Calculated properties

1. S vacancy near the interface of amorphous HfO₂ on single-layer WS₂, 1.5 Å into the monolayer WS2 from interface 2, at a site bonded to 3 W: r2SCAN+rVV10 (remark: one site in one model; one charge is only metastable; the same calculation in HSE06 missed its lab check) transition level above valence band of monolayer WS2 (-1/-2) 1.93 eV